Relaxed structures from a DFT study of interstitial Ar in Al7BN8 (Cm)

They can include metastable forms and reference structures, such as a clean host or a free molecule. Learned potentials proposed many of the starting structures, and made any amorphous part.

A periodic cell (Al42ArB6N48, charge +3, atomic moments summing to 0.7 μB), relaxed in r2SCAN with forces of up to 0.45 eV/Å left:
97
Lattice="9.7657 0 0.0055 4.8829 -9.1373 0.0027 -0.0177 0 -10.5579" pbc="T T T"
Al 4.852 -9.115 -10.536
N 7.967 -9.101 -10.487
Al 4.999 -6.065 -10.511
Al 9.739 -6.054 -10.522
N 12.895 -6.037 -10.539
N 8.004 -3.029 -10.512
Al 9.852 -3.006 -10.471
Al 4.946 -0.001 -10.463
N 5.48 -4.513 -9.657
N 5.467 -7.613 -9.627
N 10.381 -7.56 -9.648
Al 12.255 -7.59 -9.634
N 10.371 -4.562 -9.633
Al 2.471 -4.543 -9.647
Al 7.355 -4.517 -9.637
Al 7.343 -1.566 -9.577
N 5.467 -1.544 -9.599
N 10.375 -1.462 -9.613
Al 2.471 -1.414 -9.57
Al 7.34 -7.658 -9.55
Al 4.953 -7.567 -7.851
Al 4.973 -4.528 -7.871
Al 9.843 -4.52 -7.851
N 7.938 -7.72 -7.764
Al 9.856 -7.593 -7.849
N 12.805 -7.456 -7.829
N 3.05 -4.617 -7.841
N 7.935 -4.413 -7.814
N 7.925 -1.618 -7.796
Al 4.967 -1.471 -7.824
Al 9.835 -1.487 -7.843
N 3.059 -1.31 -7.782
B 12.256 -6.095 -7.095
Al 2.535 -2.935 -7.057
N 5.722 -9.096 -7.013
B 7.354 -9.087 -6.977
N 10.445 -9.094 -6.968
Al 12.279 -9.113 -6.993
Al 7.401 -6.062 -7.008
N 10.619 -6.052 -7.014
N 5.569 -6.047 -7.034
N 5.716 -3.006 -7.012
B 7.353 -2.962 -7.018
N 10.464 -3.006 -6.996
N 12.822 -6.078 -5.567
N 7.89 -2.923 -5.494
N 7.893 -9.114 -5.362
Al 5.042 -9.081 -5.269
Al 9.782 -9.122 -5.253
N 12.926 -9.087 -5.262
N 8.06 -6.058 -5.283
Al 9.884 -6.095 -5.264
Al 4.968 -6.05 -5.313
N 3.161 -2.991 -5.291
Al 5.053 -3.027 -5.253
Al 9.757 -2.948 -5.309
Al 12.101 -4.541 -4.968
Al 12.278 -7.544 -4.555
Al 7.498 -4.471 -4.58
N 5.602 -7.54 -4.409
Al 7.451 -7.542 -4.379
N 5.614 -4.579 -4.389
N 10.39 -4.497 -4.398
Al 2.477 -1.518 -4.368
Al 7.37 -1.427 -4.363
N 10.418 -7.606 -4.321
N 5.484 -1.486 -4.319
N 10.371 -1.497 -4.341
N 13.061 -7.223 -2.86
N 7.921 -4.274 -2.759
Al 5.122 -7.552 -2.661
Ar 3.292 -4.425 -2.693
Al 6.021 -4.61 -2.598
Al 9.779 -4.44 -2.627
Al 4.914 -1.593 -2.558
Al 9.8 -1.396 -2.589
Al 9.918 -7.62 -2.517
N 2.974 -1.618 -2.457
N 7.91 -1.28 -2.496
N 7.969 -7.484 -2.444
N 12.217 -7.944 -2.028
N 5.53 -9.057 -1.711
Al 7.386 -9.1 -1.651
N 5.877 -6.173 -1.652
N 10.339 -5.944 -1.732
N 5.591 -3.073 -1.705
N 10.585 -2.911 -1.686
Al 7.448 -2.847 -1.665
B 7.222 -0.2 -1.565
N 5.568 -0.128 -1.645
Al 12.093 -6.226 -1.548
B 7.33 -6.505 -1.435
B 2.257 -2.54 -1.448
N 7.881 -6.139 -0.07
N 2.949 -2.939 -0.138
Al 4.898 -3.012 -0.006
N 7.852 -0.059 -0.035

A periodic cell (Al105ArB15N120), relaxed in r2SCAN with forces of up to 0.14 eV/Å left:
241
Lattice="9.7746 -9.1373 5.2844 -9.7746 -9.1373 -5.2844 4.8652 -9.1373 -10.5552" pbc="T T T"
Al -4.904 -16.729 -13.2
Al 0.031 -22.854 -13.138
Al 0.051 -19.785 -13.144
N -1.861 -19.668 -13.108
N -1.815 -16.853 -13.08
Al 0.062 -13.682 -13.139
N 0.796 -21.321 -12.306
N 0.649 -18.275 -12.28
B -2.403 -18.181 -12.26
N -4.242 -15.214 -12.301
Al -2.407 -15.218 -12.279
N 0.818 -15.217 -12.297
N 2.959 -21.32 -10.692
N -1.892 -18.262 -10.67
N 2.963 -15.213 -10.669
N -1.891 -12.175 -10.679
Al 0.098 -21.324 -10.554
Al -0.004 -18.276 -10.561
Al -4.912 -15.213 -10.588
N 3.127 -24.371 -10.54
N 3.118 -18.277 -10.544
N -1.761 -15.224 -10.549
Al 0.115 -15.23 -10.547
Al 0.011 -12.168 -10.549
N 3.131 -12.12 -10.483
Al 2.543 -10.433 -9.901
N 5.626 -10.633 -9.76
N 5.529 -25.872 -9.658
Al 2.477 -19.772 -9.654
Al 2.484 -16.789 -9.651
N -4.299 -16.72 -9.657
Al -2.413 -16.711 -9.661
N -4.279 -13.724 -9.657
Al -2.409 -13.733 -9.671
Al 2.48 -22.878 -9.645
N 5.489 -22.801 -9.642
N 0.595 -19.782 -9.648
N 5.477 -19.82 -9.642
N 0.605 -16.775 -9.64
N 5.471 -16.727 -9.643
N 0.595 -13.682 -9.62
Al 2.469 -13.669 -9.63
N 5.452 -13.729 -9.626
N 0.682 -10.664 -9.626
N 3.545 -9.357 -8.612
Al 5.171 -10.395 -8.023
Al 4.943 -22.83 -7.862
Al 0.044 -19.815 -7.875
Al 4.952 -19.783 -7.859
Al 0.036 -16.79 -7.871
Al 4.957 -16.772 -7.86
Al -0.01 -13.83 -7.867
Al -4.821 -13.696 -7.882
Al -4.816 -10.673 -7.862
Al 0.083 -10.675 -7.856
N 3.024 -22.843 -7.802
N 7.923 -22.704 -7.801
N 7.916 -19.922 -7.812
N 3.031 -19.659 -7.807
N 3.039 -16.945 -7.81
N -1.878 -16.64 -7.822
N 7.89 -16.618 -7.809
N -1.891 -13.861 -7.82
N 7.877 -13.82 -7.799
Al 4.938 -13.695 -7.84
N -6.731 -10.786 -7.799
N -1.813 -10.563 -7.804
N 2.967 -13.777 -7.7
N 2.988 -7.125 -7.738
Ar 2.856 -11.262 -7.566
N 10.541 -18.259 -7.074
N 5.442 -12.067 -7.07
Al 2.547 -8.776 -7.085
N 0.635 -21.306 -6.999
Al 2.476 -21.266 -6.973
N 5.713 -21.306 -7.011
B 7.339 -21.312 -7.006
N 10.431 -21.307 -6.984
N 0.81 -18.299 -7.026
B 2.455 -18.313 -7.018
N 5.547 -18.275 -6.989
Al 7.389 -18.278 -6.984
N 0.624 -15.306 -6.98
N -4.093 -15.237 -7.033
B -2.466 -15.24 -7.017
N 5.686 -15.222 -7.005
B 7.322 -15.23 -6.996
N 10.4 -15.232 -7.004
B -7.311 -12.194 -7.009
N -4.222 -12.19 -7.012
Al -2.388 -12.205 -6.99
Al 7.33 -12.153 -7.011
N 0.725 -9.151 -7.03
N -4.035 -9.146 -7.027
B -2.414 -9.137 -7.003
N 5.806 -9.021 -6.99
Al 2.459 -15.414 -6.934
N 0.728 -12.387 -6.914
B 2.228 -12.792 -6.677
N 12.721 -18.163 -5.717
N 2.981 -18.3 -5.401
N -1.936 -15.232 -5.434
N 7.869 -15.24 -5.403
N -6.759 -12.214 -5.425
N 3.13 -9.164 -5.352
N -1.882 -9.146 -5.415
N 2.964 -6.042 -5.355
N 3.127 -21.307 -5.251
Al 5.002 -21.314 -5.262
Al 0.113 -18.294 -5.269
Al 4.88 -18.286 -5.275
N 8.033 -18.282 -5.255
Al 9.911 -18.256 -5.278
Al -0.042 -15.276 -5.267
Al 9.783 -15.246 -5.272
N 2.91 -12.378 -5.301
Al -4.873 -12.2 -5.295
Al 4.858 -12.208 -5.302
N 7.982 -12.182 -5.286
N -6.587 -9.114 -5.277
Al -4.728 -9.128 -5.272
Al 0.019 -9.148 -5.308
Al 5.02 -9.128 -5.288
Al 0.128 -6.077 -5.261
Al 14.596 -18.24 -5.237
N 3.113 -15.301 -5.221
Al 4.994 -15.257 -5.249
N -1.799 -12.203 -5.244
Al 0.047 -12.245 -5.18
N 0.61 -19.828 -4.365
Al 2.485 -19.833 -4.355
N 5.507 -19.776 -4.352
Al 7.383 -19.771 -4.367
Al -2.427 -16.784 -4.433
N 0.607 -16.759 -4.359
N 5.507 -16.792 -4.354
Al 7.387 -16.791 -4.366
N 10.429 -16.739 -4.355
N -4.295 -13.699 -4.362
Al -2.422 -13.7 -4.358
N 5.488 -13.693 -4.384
Al 7.374 -13.683 -4.388
N 10.366 -13.728 -4.364
N -4.277 -10.688 -4.371
Al -2.4 -10.691 -4.37
N 0.599 -10.663 -4.383
Al 2.47 -10.655 -4.397
N 5.457 -10.697 -4.391
Al 7.358 -10.691 -4.391
Al -7.178 -10.635 -4.433
Al -7.254 -7.64 -4.372
N -4.241 -7.586 -4.368
Al -2.369 -7.582 -4.375
N 0.62 -7.649 -4.383
Al 2.506 -7.643 -4.392
N 0.6 -4.533 -4.356
Al 2.483 -4.514 -4.35
Al 2.482 -16.785 -4.334
Al 12.359 -16.785 -4.324
N 0.571 -13.794 -4.317
Al 2.45 -13.875 -4.248
N -1.867 -16.829 -2.638
Al 0.055 -16.772 -2.584
Al 4.965 -16.753 -2.575
Al 9.864 -16.744 -2.591
Al 4.966 -13.732 -2.589
Al 9.818 -13.672 -2.587
N 7.9 -10.794 -2.552
Al 0.067 -10.677 -2.59
Al 4.94 -10.66 -2.602
N 3.023 -10.55 -2.558
Al -4.779 -7.616 -2.591
Al 0.078 -7.606 -2.598
Al 4.944 -7.632 -2.596
Al 0.073 -4.577 -2.583
N 7.948 -16.886 -2.521
N 3.05 -16.643 -2.507
N 3.049 -13.866 -2.477
Al 0.04 -13.718 -2.546
N -1.867 -13.584 -2.518
N 7.903 -13.577 -2.544
N -1.846 -10.784 -2.535
N 3.028 -7.754 -2.543
N -1.835 -7.486 -2.526
N -1.843 -4.688 -2.512
N 3.039 -4.44 -2.52
N 5.692 -12.191 -1.758
N 0.816 -9.143 -1.755
N 0.652 -18.269 -1.715
Al 2.486 -18.278 -1.69
Al -2.396 -15.243 -1.708
N 0.829 -15.24 -1.733
B 2.465 -15.245 -1.689
N 5.561 -15.238 -1.723
Al 7.403 -15.231 -1.706
N 10.548 -15.174 -1.728
B 12.216 -15.073 -1.725
B -2.438 -12.192 -1.723
N 0.653 -12.19 -1.729
Al 2.494 -12.195 -1.71
B 7.325 -12.195 -1.742
Al 7.363 -9.154 -1.731
Al -2.378 -9.138 -1.716
B 2.441 -9.142 -1.739
N 5.524 -9.15 -1.741
B -2.426 -6.076 -1.724
N 0.657 -6.096 -1.726
Al 2.496 -6.094 -1.721
N 0.827 -3.054 -1.748
Al -2.365 -3.029 -1.709
N 7.857 -12.193 -0.154
N 3.008 -15.227 -0.113
N 2.966 -9.144 -0.143
Al 0.138 -15.214 0.018
Al 4.902 -15.228 -0.002
N 8.027 -15.225 0.027
Al -0.006 -12.181 -0.007
N 3.135 -12.182 0.01
Al 5.011 -12.19 0.006
Al 9.756 -12.18 0
Al 0.128 -9.14 0.009
Al 4.865 -9.149 -0.023
N 8.009 -9.146 -0.013
Al -0.005 -6.091 -0.009
N 3.112 -6.097 0.011
Al 4.986 -6.096 0.005
Al 0.163 -3.031 0.01
Al 2.504 -13.672 0.91
N 5.508 -13.727 0.92
Al 7.387 -13.733 0.912
Al 2.494 -10.697 0.903
N 5.494 -10.641 0.891
Al 7.375 -10.645 0.872
Al 2.487 -7.59 0.899
N 5.469 -7.646 0.887
Al 2.487 -4.604 0.906
Al 4.966 -10.67 2.673
N 7.929 -10.565 2.679
Al 9.843 -10.641 2.699
Al 4.937 -7.593 2.669
B 7.338 -9.054 3.43

A periodic cell (Al105ArB15N120, charge +2), relaxed in r2SCAN:
241
Lattice="9.7746 -9.1373 5.2844 -9.7746 -9.1373 -5.2844 4.8652 -9.1373 -10.5552" pbc="T T T"
Al -0.015 -22.778 -13.153
Al 0.075 -19.732 -13.122
N -1.837 -19.515 -13.073
N -1.836 -16.808 -13.068
Al -4.824 -16.699 -13.124
Al 0.069 -16.731 -13.133
Al 0.07 -13.678 -13.13
N 0.789 -21.285 -12.286
B -2.407 -18.172 -12.271
N 0.66 -18.231 -12.252
N -4.234 -15.197 -12.258
N 0.829 -15.206 -12.268
Al -2.401 -15.194 -12.249
N 2.953 -21.314 -10.665
N 3.017 -15.276 -10.721
N -1.92 -12.194 -10.66
N -1.899 -18.25 -10.649
N 3.101 -24.351 -10.534
Al 0.127 -21.308 -10.524
Al 4.856 -21.318 -10.531
Al -0.012 -18.265 -10.543
N 3.135 -18.275 -10.527
Al 0.069 -15.25 -10.528
Al -4.909 -15.214 -10.549
N -1.776 -15.222 -10.517
Al -0.047 -12.155 -10.549
N 3.171 -12.15 -10.547
Al 4.871 -9.144 -10.55
Al 2.335 -13.689 -10.156
Al 2.482 -16.799 -9.659
N 5.611 -13.738 -9.654
N 0.576 -10.671 -9.671
N 5.603 -10.631 -9.681
N 5.475 -25.915 -9.618
Al 2.47 -22.866 -9.631
N 5.478 -22.814 -9.617
N 0.605 -19.76 -9.624
Al 2.482 -19.766 -9.64
N 5.481 -19.82 -9.613
N 0.611 -16.765 -9.62
N -4.298 -16.716 -9.629
Al -2.428 -16.713 -9.639
N 5.499 -16.72 -9.609
N -4.285 -13.725 -9.629
Al -2.42 -13.736 -9.628
N 0.605 -13.686 -9.608
Al 2.466 -10.649 -9.646
N 7.877 -13.424 -8.004
N 3.355 -10.187 -8.024
Al 0.046 -19.819 -7.854
Al -0.006 -16.785 -7.875
Al 4.96 -16.829 -7.856
Ar 3.284 -13.893 -7.885
Al -4.813 -13.682 -7.855
Al -4.805 -10.661 -7.857
Al 5.15 -10.575 -7.9
N 3.024 -22.925 -7.797
Al 4.936 -22.841 -7.842
N 7.927 -22.701 -7.777
N 7.935 -19.953 -7.784
Al 4.945 -19.814 -7.839
Al 9.852 -19.804 -7.84
N 3.022 -19.695 -7.784
N 3.062 -17.002 -7.828
Al 9.846 -16.735 -7.826
N -1.883 -16.633 -7.797
N -1.861 -13.852 -7.787
Al 0.024 -13.777 -7.815
Al 5.99 -13.754 -7.85
N -6.725 -10.751 -7.829
Al 0.227 -10.691 -7.827
N -1.787 -10.533 -7.766
N 3.034 -7.339 -7.785
N 7.907 -16.685 -7.702
N 2.347 -11.224 -7.722
N 0.638 -21.317 -6.99
Al 2.475 -21.326 -6.965
N 5.708 -21.324 -6.999
B 7.336 -21.341 -6.984
N 10.455 -21.319 -6.96
B 2.455 -18.382 -7.024
N 0.818 -18.283 -7.011
N 5.541 -18.312 -6.968
N 10.578 -18.259 -7.003
N 0.628 -15.297 -6.965
N -4.073 -15.226 -7.015
B -2.463 -15.225 -6.993
N 10.354 -15.174 -7.002
N -4.195 -12.172 -7.017
Al -2.356 -12.169 -6.968
N 5.562 -12.16 -7.002
B -7.284 -12.136 -7.036
B -2.405 -9.156 -6.975
N -4.044 -9.14 -7.004
N 0.682 -9.104 -6.978
N 5.771 -9.06 -6.986
Al 2.515 -8.93 -6.96
Al 7.375 -18.385 -6.931
N 5.794 -15.37 -6.923
Al 7.447 -11.944 -6.947
N 0.608 -12.33 -6.799
Al 2.308 -15.826 -6.701
B 7.264 -15.718 -6.709
B 2.061 -11.941 -6.565
N 12.74 -18.255 -5.453
N -6.716 -12.102 -5.519
N 2.976 -18.259 -5.39
N 7.854 -15.315 -5.363
N -1.946 -15.225 -5.383
N -1.902 -9.134 -5.381
N 2.971 -6.067 -5.386
N 3.137 -21.305 -5.251
Al 9.774 -15.236 -5.26
N 2.892 -12.175 -5.309
Al 4.843 -12.164 -5.303
Al -4.83 -12.147 -5.306
N -6.604 -9.086 -5.261
Al -4.739 -9.103 -5.254
Al -0.008 -9.13 -5.273
Al 5.006 -9.121 -5.257
Al 0.137 -6.078 -5.256
Al 5.016 -21.315 -5.242
Al 0.116 -18.278 -5.246
Al 4.885 -18.292 -5.248
N 8.002 -18.29 -5.219
Al 9.88 -18.264 -5.245
N 3.108 -15.258 -5.205
Al -0.069 -15.233 -5.228
Al 4.985 -15.245 -5.198
N -1.856 -12.181 -5.192
N 8.019 -12.167 -5.233
N 3.124 -9.123 -5.237
Al -0.031 -12.21 -5.088
N 0.613 -19.818 -4.361
Al 2.489 -19.826 -4.365
Al -2.418 -16.785 -4.355
Al 12.27 -16.716 -4.356
N -4.315 -13.673 -4.365
N 5.46 -13.669 -4.375
Al 7.352 -13.665 -4.369
N 5.472 -10.683 -4.362
Al -7.183 -10.597 -4.401
Al -7.275 -7.623 -4.354
Al -2.377 -7.566 -4.377
N 0.614 -7.631 -4.351
N 0.616 -4.53 -4.354
Al 2.498 -4.521 -4.359
N 5.518 -19.775 -4.341
Al 7.405 -19.784 -4.306
N 5.483 -16.788 -4.318
Al 7.365 -16.849 -4.271
N 0.62 -16.728 -4.345
N 10.385 -16.726 -4.346
N 0.559 -13.764 -4.285
Al 2.428 -13.759 -4.3
Al -2.451 -13.68 -4.325
N 10.354 -13.729 -4.35
N -4.289 -10.653 -4.344
Al -2.416 -10.661 -4.334
Al 7.362 -10.671 -4.34
N 0.578 -10.632 -4.323
Al 2.456 -10.57 -4.295
N -4.253 -7.561 -4.35
Al 2.494 -7.619 -4.348
Al 2.497 -16.761 -4.236
Al 9.843 -16.751 -2.563
Al 0.052 -16.749 -2.556
Al 4.947 -13.707 -2.568
Al 9.821 -13.688 -2.569
Al 4.943 -10.642 -2.572
Al 0.086 -7.589 -2.577
Al 4.948 -7.623 -2.568
Al 0.098 -4.563 -2.578
N 7.931 -16.876 -2.478
N -1.867 -16.834 -2.526
Al 4.967 -16.743 -2.531
N 3.054 -16.616 -2.462
N 3.03 -13.829 -2.497
Al 0.04 -13.703 -2.511
N -1.874 -13.559 -2.495
N 7.902 -13.576 -2.531
N -1.855 -10.766 -2.5
N 7.907 -10.777 -2.51
Al 0.057 -10.654 -2.54
N 3.027 -10.518 -2.485
N 3.036 -7.74 -2.506
N -1.836 -7.473 -2.532
N -1.829 -4.671 -2.513
N 3.05 -4.432 -2.522
B -2.4 -6.127 -1.772
Al -2.339 -2.968 -1.758
N 0.666 -18.258 -1.715
Al 2.504 -18.268 -1.68
Al -2.424 -15.197 -1.696
N 0.82 -15.23 -1.701
B 2.452 -15.216 -1.669
N 5.545 -15.214 -1.703
Al 7.386 -15.217 -1.687
N 10.582 -15.204 -1.731
B 12.229 -15.18 -1.732
B -2.445 -12.166 -1.702
N 0.647 -12.175 -1.693
Al 2.489 -12.176 -1.68
N 5.696 -12.175 -1.733
B 7.324 -12.178 -1.715
Al -2.372 -9.119 -1.695
N 0.822 -9.121 -1.717
B 2.45 -9.126 -1.696
N 5.528 -9.135 -1.7
Al 7.363 -9.139 -1.69
N 0.677 -6.081 -1.714
Al 2.516 -6.09 -1.714
N 0.843 -3.028 -1.742
N 2.984 -15.207 -0.098
N 7.861 -12.173 -0.123
N 2.974 -9.129 -0.085
Al 0.116 -15.227 0.046
Al 4.885 -15.21 0.017
N 8.033 -15.209 0.032
N 3.138 -12.178 0.038
Al 5.015 -12.176 0.031
Al 9.761 -12.18 0.011
Al 0.146 -9.136 0.036
Al 4.871 -9.14 0.017
N 8.018 -9.118 0.026
Al 0.063 -6.08 0.01
N 3.163 -6.105 0.018
Al 5.032 -6.097 0.024
Al 0.202 -3.04 0.035
Al 2.644 -4.495 0.715
Al 2.495 -13.662 0.933
N 5.51 -13.717 0.937
Al 7.39 -13.723 0.917
Al 2.5 -10.696 0.932
N 5.505 -10.632 0.933
Al 7.385 -10.616 0.903
Al 2.512 -7.573 0.936
N 5.473 -7.641 0.945
Al 9.865 -10.632 2.704
N 7.947 -10.494 2.732
B 7.355 -9.098 3.574

A periodic cell (Al105ArB15N120, charge +4, atomic moments summing to 1.4 μB), relaxed in r2SCAN:
241
Lattice="9.7746 -9.1373 5.2844 -9.7746 -9.1373 -5.2844 4.8652 -9.1373 -10.5552" pbc="T T T"
Al -0.023 -22.788 -13.158
Al 0.055 -19.744 -13.125
N -1.889 -19.525 -13.075
N -1.857 -16.819 -13.06
Al -4.817 -16.686 -13.137
Al 0.055 -16.739 -13.131
Al 0.062 -13.685 -13.129
N 0.771 -21.293 -12.289
B -2.411 -18.168 -12.268
N 0.636 -18.243 -12.256
N -4.242 -15.198 -12.258
N 0.82 -15.214 -12.267
Al -2.409 -15.192 -12.246
N 2.94 -21.318 -10.673
N -1.92 -18.254 -10.654
N 3.013 -15.297 -10.739
N -1.92 -12.194 -10.654
N 3.162 -12.161 -10.577
N 3.098 -24.344 -10.549
Al 0.12 -21.317 -10.521
Al 4.845 -21.32 -10.534
Al -0.025 -18.273 -10.543
N 3.122 -18.286 -10.533
Al 0.056 -15.262 -10.53
Al -4.913 -15.217 -10.549
N -1.786 -15.222 -10.514
Al -0.053 -12.167 -10.541
Al 2.319 -13.711 -10.222
Al 2.466 -10.614 -9.865
Al 2.472 -16.812 -9.662
N 5.594 -13.743 -9.654
N 5.551 -10.629 -9.687
N 5.477 -25.906 -9.624
Al 2.46 -22.866 -9.639
N 5.469 -22.814 -9.618
N 0.592 -19.766 -9.625
Al 2.47 -19.772 -9.644
N 5.472 -19.825 -9.615
N 0.599 -16.77 -9.622
N -4.312 -16.72 -9.626
Al -2.439 -16.713 -9.636
N 5.491 -16.727 -9.609
N -4.291 -13.73 -9.627
Al -2.427 -13.737 -9.626
N 0.61 -13.688 -9.614
N 0.635 -10.695 -9.599
N 7.866 -13.434 -8.008
N 3.266 -10.298 -8.042
Al 0.038 -19.821 -7.855
Al -0.017 -16.778 -7.879
Al 4.954 -16.842 -7.857
Ar 3.277 -13.991 -7.925
Al 5.98 -13.768 -7.851
Al -4.834 -13.691 -7.858
Al -4.829 -10.667 -7.858
Al 5.273 -10.575 -7.894
N 3.011 -22.95 -7.795
Al 4.931 -22.842 -7.844
N 7.921 -22.704 -7.775
N 7.929 -19.963 -7.785
Al 4.936 -19.819 -7.841
Al 9.842 -19.812 -7.846
N 3.013 -19.709 -7.787
N 3.055 -17.022 -7.831
Al 9.835 -16.744 -7.825
N -1.892 -16.627 -7.795
N -1.846 -13.833 -7.786
Al 0.037 -13.767 -7.833
N -6.743 -10.76 -7.832
N -1.85 -10.551 -7.779
Al 0.024 -10.629 -7.841
N 3.04 -7.375 -7.82
N 7.901 -16.698 -7.698
N 2.851 -11.434 -7.615
N 0.63 -21.324 -6.996
Al 2.464 -21.336 -6.969
N 5.703 -21.329 -6.998
B 7.329 -21.345 -6.995
B 2.453 -18.394 -7.035
N 0.808 -18.276 -7.017
N 5.537 -18.321 -6.965
N 10.578 -18.273 -6.989
N 0.628 -15.275 -6.97
N -4.076 -15.226 -7.016
B -2.469 -15.238 -6.987
N 10.346 -15.184 -7.004
N -4.225 -12.179 -7.016
Al -2.402 -12.191 -6.968
N 5.552 -12.166 -6.995
B -7.302 -12.143 -7.048
N -4.064 -9.143 -7
B -2.447 -9.139 -6.961
N 0.673 -9.145 -6.986
N 5.728 -9.05 -6.979
N 10.453 -21.32 -6.948
Al 7.37 -18.397 -6.933
N 5.788 -15.379 -6.922
Al 7.455 -11.974 -6.937
Al 2.467 -8.858 -6.923
N 0.706 -12.219 -6.845
Al 2.285 -15.881 -6.679
B 7.255 -15.734 -6.705
B 2.098 -12.023 -6.48
N 12.764 -18.217 -5.463
N -6.748 -12.107 -5.521
N 2.963 -18.265 -5.397
N 7.846 -15.334 -5.36
N -1.956 -15.229 -5.387
N -1.919 -9.142 -5.389
N 2.965 -6.084 -5.4
N 3.123 -21.319 -5.257
Al 0.108 -18.284 -5.254
Al 4.866 -18.299 -5.254
Al 9.763 -15.243 -5.265
Al -4.859 -12.156 -5.305
N 2.887 -12.206 -5.268
Al 4.87 -12.184 -5.279
N -6.628 -9.094 -5.262
Al -4.762 -9.109 -5.252
Al -0.028 -9.134 -5.257
N 3.115 -9.147 -5.253
Al 0.124 -6.086 -5.256
Al 4.996 -21.328 -5.247
N 8.008 -18.319 -5.21
Al 9.875 -18.275 -5.234
N 3.101 -15.273 -5.203
Al 4.979 -15.261 -5.199
Al -0.083 -15.238 -5.237
N -1.846 -12.181 -5.214
N 8.009 -12.18 -5.224
Al 5.004 -9.123 -5.241
Al -0.027 -12.197 -5.094
N 0.603 -19.824 -4.371
Al 2.478 -19.836 -4.373
Al -2.432 -16.791 -4.366
N 0.614 -16.728 -4.357
Al 12.259 -16.689 -4.377
N -4.324 -13.675 -4.371
N 5.457 -13.689 -4.368
Al 7.35 -13.685 -4.361
N 10.346 -13.742 -4.351
N 5.462 -10.69 -4.358
Al -7.199 -10.605 -4.417
Al -7.276 -7.62 -4.356
Al -2.4 -7.572 -4.377
N 0.612 -7.642 -4.359
N 0.606 -4.54 -4.363
Al 2.484 -4.531 -4.364
N 5.485 -19.784 -4.344
Al 7.349 -19.802 -4.328
Al 7.354 -16.866 -4.273
N 5.476 -16.803 -4.318
N 10.38 -16.738 -4.343
N 0.552 -13.758 -4.311
Al 2.416 -13.809 -4.266
Al -2.46 -13.681 -4.337
N -4.312 -10.662 -4.347
Al -2.437 -10.67 -4.337
Al 7.359 -10.679 -4.335
N 0.573 -10.632 -4.321
Al 2.442 -10.564 -4.257
N -4.274 -7.57 -4.35
Al 2.492 -7.621 -4.337
Al 2.492 -16.777 -4.231
Al 9.826 -16.75 -2.567
Al 0.046 -16.748 -2.571
Al 4.943 -13.715 -2.561
Al 9.812 -13.694 -2.571
Al 4.942 -10.649 -2.561
Al 0.074 -7.599 -2.578
Al 4.943 -7.626 -2.562
Al 0.092 -4.575 -2.587
N 7.922 -16.894 -2.475
N -1.878 -16.845 -2.534
Al 4.954 -16.745 -2.533
N 3.046 -16.622 -2.461
N 3.023 -13.841 -2.486
Al 0.025 -13.701 -2.524
N -1.884 -13.562 -2.51
N 7.896 -13.589 -2.529
N -1.871 -10.776 -2.508
N 7.898 -10.782 -2.509
Al 0.039 -10.66 -2.533
N 3.024 -10.527 -2.476
N 3.03 -7.749 -2.508
N -1.851 -7.487 -2.54
N -1.836 -4.684 -2.525
N 3.033 -4.441 -2.527
B -2.407 -6.154 -1.78
Al -2.343 -2.987 -1.807
N 0.827 -3.033 -1.753
N 0.661 -18.259 -1.733
Al 2.498 -18.273 -1.689
Al -2.434 -15.195 -1.708
N 0.81 -15.23 -1.716
B 2.444 -15.221 -1.665
N 5.537 -15.223 -1.701
Al 7.375 -15.222 -1.687
N 10.579 -15.223 -1.732
B 12.218 -15.167 -1.729
B -2.458 -12.169 -1.708
N 0.637 -12.181 -1.698
Al 2.48 -12.186 -1.673
N 5.69 -12.183 -1.731
B 7.316 -12.182 -1.713
Al -2.391 -9.13 -1.698
N 0.813 -9.128 -1.718
B 2.44 -9.132 -1.685
N 5.522 -9.138 -1.699
Al 7.355 -9.141 -1.691
N 0.668 -6.09 -1.72
Al 2.505 -6.098 -1.715
N 2.972 -15.211 -0.098
N 7.853 -12.18 -0.126
N 2.965 -9.135 -0.088
Al 0.031 -18.251 -0.019
Al 0.114 -15.218 0.034
Al 4.874 -15.212 0.017
N 8.023 -15.224 0.029
N 3.131 -12.183 0.039
Al 5.007 -12.182 0.033
Al 9.751 -12.187 0.004
Al 0.134 -9.142 0.036
Al 4.861 -9.146 0.017
N 8.012 -9.12 0.022
Al 0.057 -6.095 0.004
N 3.154 -6.113 0.016
Al 5.023 -6.102 0.024
Al 0.199 -3.059 0.017
Al 2.628 -4.508 0.712
Al 2.487 -13.664 0.935
N 5.502 -13.723 0.939
Al 7.38 -13.733 0.906
Al 2.489 -10.701 0.929
N 5.498 -10.637 0.934
Al 7.377 -10.619 0.89
Al 2.503 -7.583 0.936
N 5.462 -7.647 0.947
Al 9.86 -10.635 2.69
N 7.939 -10.491 2.728
B 7.352 -9.084 3.531
